Crystal & Space group & System & Functional & Remark & Result \\
\hline
1T-PtS$_{2}$ & - & [11$\bar{2}$0]–[0001] shear strain: +4.5% & rVV10 & - & energy difference ΔE with respect to the unstrained lattice 3.338 meV atom⁻¹; τ 1.238 GPa \\
Zr$_{2}$V$_{2}$B$_{3}$ & C2/m & (010) in-plane biaxial strain of -1% & MACE-MPA-0 (machine-learned potential) & - & energy difference ΔE with respect to the unstrained lattice 2.080 meV atom⁻¹; ⟨σ$_{∥}$⟩ (tension positive) -2.430 GPa \\
half-Heusler MgCuSb & - & (001) in-plane biaxial strain of +1.5% & PET-OMat-S (machine-learned potential) & - & energy difference ΔE with respect to the unstrained lattice 3.064 meV atom⁻¹; ⟨σ$_{∥}$⟩ (tension positive) 1.519 GPa \\
delta-Pd2Al3 & P-3m1 & +3.38% shear strain between [0001] and [11-20] & MACE-MPA-0 (machine-learned potential) & - & energy difference ΔE with respect to the unstrained lattice 3.426 meV atom⁻¹; τ 1.995 GPa \\
Pd$_{2}$Pb & P6$_{3}$/mmc & +2% biaxial (0001) strain at constant perpendicular cell length & DFT-PBEsol & - & energy difference ΔE with respect to the unstrained lattice 14.13 meV atom⁻¹; ⟨σ$_{∥}$⟩ (tension positive) 6.039 GPa \\
AlMn & P4/mmm & +2.4% biaxial (001) strain at constant perpendicular cell length & PET-OMat-S (machine-learned potential) & not the ground state; doubtful: it relaxed to a cell whose proportions differ from the given one's by over 8% & energy difference ΔE with respect to the unstrained lattice 16.08 meV atom⁻¹; ⟨σ$_{∥}$⟩ (tension positive) 7.589 GPa \\
Cu$_{5}$Zn$_{2}$Ga & I4/mmm & +2.4% uniaxial deformation along [110] & MACE-MPA-0 (machine-learned potential) & - & energy difference ΔE with respect to the unstrained lattice 1.407 meV atom⁻¹; stress along the uniaxial loading direction (positive for tension) 1.316 GPa \\
SrPdCu$_{4}$ & P$\bar{6}$m2 & (0001) in-plane biaxial strain of -0.75% & DFT-PBEsol & - & energy difference ΔE with respect to the unstrained lattice 1.467 meV atom⁻¹; ⟨σ$_{∥}$⟩ (tension positive) -1.312 GPa \\